First-principles data

## O dangling bond (backed by two Hf) with Cl in place of the O near the interface of amorphous HfO2 on monolayer WSe2, distance from interface 1 into the amorphous HfO2: 1.5 Å
HSE06+D3(BJ) results
remark: one site in one model; shallow levels aren't counted
q (stable for all E_F in the 1L-WSe2 gap): 0.00 e